Calculated properties

cubic In₂O₃, Mn incorporated on the In sublattice, charge 0, spin 2, on the In site with 6 O at a mean 2.19 Å, about C2 symmetry, nucleus: Mn with 6 O at 1.93 to 2.30 Å, part of the defect and with the most spin by hybrid DFT (HSE06) (remark: not checked against measurements) → manganese-55 quadrupolar coupling constant 20.4 MHz, quadrupolar asymmetry parameter ηQ 0.87